DFT results

When H2 adsorbed on disordered RuO2 layer on Ru(0001), with 3.8 OH per nm² (a model of ruthenium's native oxide), carrying the product of O-H* + MoF6 → O-MoF5* + HF (A = 1.57 nm² per cell) is calculated with rev-vdW-DF2//r2SCAN+rVV10 (remark: not checked against measurements; its electronic state is in doubt; one patch of a glass that a learned potential made; the precursor's own reaction is doubtful), the molecular adsorption energy (negative if bound) is -0.13 eV. We ran optB88-vdW//r2SCAN+rVV10 on the reaction Hf(NEtMe)4 → Hf(NEtMe)3* + NEtMe* (opening one of the surface's Si-O bonds; Hf(NEtMe)4 = tetrakis(ethylmethylamido)hafnium) on amorphous SiO2 with 4.1 Si-CH3 per nm² (1.45 nm² cell) (remark: not checked against measurements; may include the release of crowding strain; one patch of a glass that a learned potential made; the slab may have a lower form) and found that its reaction energy (from the separated reactants to the adsorbed products, with the surface annealed) is -0.90 eV. When bis(acetylacetonato)dicarbonylruthenium adsorbed on a full inhibitor layer of bis(dimethylamino)dimethylsilane (bound by SiMe2(NMe2)2 → SiC4H12N* + C2H6N*; 1.1 per nm²) on bare TiN(100) (1.78 nm² cell) is calculated with transition-state theory on rev-vdW-DF2//r2SCAN+rVV10 (remark: not checked against measurements; with estimated vibrations), the Arrhenius activation energy of molecular desorption (250 °C) is 0.95 eV, the log10 of the rate constant of molecular desorption in s⁻¹ (150 °C) is 10.8 and the log10 of the rate constant of molecular desorption in s⁻¹ (250 °C) is 12.9. When tetrakis(dimethylamido)hafnium adsorbed on a full inhibitor layer of FC6H4NH2 (bound by FC6H4NH2 → C6H5NF* + ½ H2; 2.7 per nm²) on bare tungsten(110) (1.48 nm² surface unit cell, gas-phase pressure of 10 Pa) is calculated with transition-state theory on rev-vdW-DF2//r2SCAN+rVV10 (remark: not checked against measurements; with estimated vibrations), the log10 of the equilibrium fractional coverage by the intact molecule, ignoring reactions (250 °C) is -7.9. When the reaction MoO2Cl2 → MoO2Cl2 (which only trades Cl with the surface, and is left with no bond to it) on Cu(100) surface with a c(2×2) half layer of Cl in fourfold hollows (A = 1.01 nm² per cell) is calculated with r2SCAN+rVV10 (remark: not checked against measurements; a product has no bond to the surface, and might desorb), the reaction energy (from the separated reactants to the adsorbed products) is -0.43 eV. We ran RPBE//r2SCAN+rVV10 on the reaction MoOCl4 → MoOCl3* + Cl* on bare ruthenium(10-10) (A = 0.92 nm² per cell) (remark: r2SCAN+rVV10 missed its lab check on barriers; its electronic state is in doubt; other bonds change too; r2SCAN+rVV10's magnetism here may be an artefact) and found that its transition-state energy (relative to the separated reactants) is -3.50 eV. When the reaction O-H* + Ru(tmm)(CO)3 → O-Ru(CO)3(tmm·H)* (Ru(tmm)(CO)3 = tricarbonyl(trimethylenemethane)ruthenium) on OH-covered m-HfO2(-111) (terminal hydroxyls: 2.3 nm⁻², bridging hydroxyls: 2.3 nm⁻²) (A = 1.31 nm² per cell) is calculated with r2SCAN+rVV10 (remark: includes a surface proton's move; the reference surface relaxed to a lower form; the surface rearranged as it relaxed), the length of the new H-C bond in the product is 1.09 Å and the length of the new Ru-O bond in the product is 2.10 Å. When H2 adsorbed on amorphous Ta2O5 with 4.7 OH per nm², carrying the product of O-H* + MoOCl4 → O-MoOCl3* + HCl (1.27 nm² cell) is calculated with rev-vdW-DF2//r2SCAN+rVV10 (remark: not checked against measurements; one patch of a glass that a learned potential made; the precursor's own reaction is doubtful; the slab has a lower form), the molecular adsorption energy (negative if bound) is -0.08 eV. When the reaction [C2H4S2]H* + Ru(EtCp)2 → [C2H4S2]Ru(EtCp)* + EtCpH (Ru(EtCp)2 = bis(ethylcyclopentadienyl)ruthenium) at a full inhibitor layer of 1,2-ethanedithiol (bound by ethanedithiol + NH2* → C2H5S2* + NH3; 3.4 per nm²), less one molecule per cell, on amorphous Si3N4 with 4.3 NH2 and 4.3 NH per 100 Å² of surface (A = 1.16 nm² per cell) is calculated with ωB97M-V//r2SCAN+rVV10 (remark: not checked against measurements; a lower path may exist; its edge-sharing tetrahedra may be unusually reactive; one patch of a glass that a learned potential made; the reference layer relaxed to a lower form; the slab has a lower form), the transition-state energy (relative to the separated reactants) is 1.27 eV and the activation barrier (from the adsorbed state) is 2.23 eV. When tricarbonyl(cycloheptatriene)molybdenum adsorbed on a full inhibitor layer of acetic acid (bound by AcOH → C2H3O* + O* + ½ H2; 3.9 per nm²) on bare Mo(110) (1.54 nm² cell, gas at 10 Pa) is calculated with transition-state theory on r2SCAN+rVV10 (remark: not checked against measurements; with estimated vibrations), the log10 of the equilibrium fractional coverage by the intact molecule, ignoring reactions (250 °C) is -6.9. We ran optB88-vdW//r2SCAN+rVV10 on the reaction Si-H* + Ru(tmm)(CO)3 → Si-Ru(CO)3(tmm·H)* (Ru(tmm)(CO)3 = tricarbonyl(trimethylenemethane)ruthenium) on Si(110) covered by a monolayer of hydrogen (one atom bound to each uppermost Si) (A = 1.25 nm² per cell) (remark: r2SCAN+rVV10 missed its lab check on barriers; from a constrained structure, not a true saddle) and found that its activation barrier (from the adsorbed state) is 1.66 eV and its transition-state energy (relative to the separated reactants) is 1.15 eV. When the reaction Ge-H* + MoCl5 → Ge-MoCl4* + HCl on H-terminated Si0.5Ge0.5(100)-(2×1) (one H per dimer atom) (1.22 nm² surface unit cell, gas-phase pressure of 10 Pa) is calculated with transition-state theory on rev-vdW-DF2//r2SCAN+rVV10 (remark: this method missed its lab check on sticking probabilities; one random arrangement of the alloy), the Arrhenius activation energy of the reaction from the adsorbed state (250 °C) is 0.50 eV, the log10 of the rate constant of the reaction from the adsorbed state in s⁻¹ (250 °C) is 7.6, the log10 of the reverse rate constant in s⁻¹ (250 °C) is 9.2 and the log10 of the reaction probability per collision (250 °C) is -2.3. We ran transition-state theory on rev-vdW-DF2//r2SCAN+rVV10 (no better than guessing on published processes) on the initial uptake of tetrakis(ethylmethylamido)hafnium with no inhibitor on TiN(111), with a full layer of NH in the places of the next N versus amorphous SiO2 with 4.1 OH per nm² (precursor at 10 Pa) (remark: this method missed its lab check on sticking probabilities; first steps on ideal surfaces, not a film's selectivity; one patch of a glass that a learned potential made; the slab has a lower form; this approach missed its lab check on selectivity; uptake on NH-covered TiN is rough; uptake on SiO2 may be too high) and found that its log10 of the uptake rate on NH-covered TiN over that on SiO2 (150 °C) is -16.4, its log10 of the uptake rate on NH-covered TiN over that on SiO2 (250 °C) is -15.4 and its log10 of the uptake rate on NH-covered TiN over that on SiO2 (350 °C) is -14.7. We ran rev-vdW-DF2//r2SCAN+rVV10 on tetrakis(dimethylamido)hafnium adsorbed on a full inhibitor layer of aniline (bound by aniline → aniline*; 1.3 per nm²), less one molecule per cell, on bare iridium(111) (A = 1.59 nm² per cell) (remark: not checked against measurements) and found that its molecular adsorption energy (negative if bound) is -2.46 eV. When the reaction Hf(NMe2)4 → Hf(NMe2)3* + NMe2* (Hf(NMe2)4 = tetrakis(dimethylamido)hafnium) at a full inhibitor layer of butanal (bound by butanal → C4H7O* + ½ H2; 6.1 per nm²) on bare cobalt(0001) (1.47 nm² surface unit cell, gas-phase pressure of 10 Pa) is calculated with transition-state theory on rev-vdW-DF2//r2SCAN+rVV10 (remark: not checked against measurements; a structure isn't fully relaxed; from a constrained structure, not a true saddle; the final products' energy is unknown; with estimated vibrations), the log10 of the net rate per site in s⁻¹, ignoring competing reactions (150 °C) is -74.7, the log10 of the net rate per site in s⁻¹, ignoring competing reactions (250 °C) is -61.5 and the log10 of the net rate per site in s⁻¹, ignoring competing reactions (350 °C) is -52.5. When bis(ethylcyclopentadienyl)ruthenium adsorbed on a full inhibitor layer of pyridine (bound by pyridine → C5H4N* + H*; 2.0 per nm²), less one molecule per cell, on a-MoO3 surface (4.1 OH nm⁻²) representing the native oxide of molybdenum (1.46 nm² surface unit cell, gas-phase pressure of 10 Pa) is calculated with transition-state theory on rev-vdW-DF2//r2SCAN+rVV10 (remark: not checked against measurements; one patch of a glass that a learned potential made; with estimated vibrations), the log10 of the equilibrium fractional coverage by the intact molecule, ignoring reactions (250 °C) is -7.2.